Simulation summary

| Crystal | Space group | Functional | Incompressibility [GPa] |
|---|---|---|---|
| ordered Cr₂Se₀.₅S₂.₅ | C2, No. 5 | r²SCAN+rVV10 | 106 |